RbRa₂IO₆ (R-3, No. 148)
functional: r2SCAN shifted to the HSE06 gap
onset of direct absorption at 1 per μm: 5.24 eV
theoretical onset above band gap: 0.77 eV
onset of direct absorption at 10 per μm: 6.06 eV
direct absorption at 589 nm: 0.00 per μm
efficiency of an ideal solar cell 0.5 μm thick by direct absorption: 0.0 %

rubidium sodium zinc fluoride (Rb₂NaZnF₆) (Fm-3m, No. 225)
functional: r2SCAN meta-GGA
nearest neighbours (Zn–F): 1.94 Å
nearest neighbours (Na–F): 2.26 Å
nearest neighbours (Rb–F): 2.98 Å

KHClF (Ima2, No. 46)
functional: r2SCAN with spin–orbit coupling
r2SCAN gap with the coupling: 5.79 eV

PrBS₃ (Pna2₁, No. 33)
functional: r2SCAN meta-GGA
mean electron mass: 2.80 electron masses